{"compound": "NaO2Cl", "space_group": "C2/c", "method": "HSE06", "calculated minimum vertical band gap [eV]": 4.415}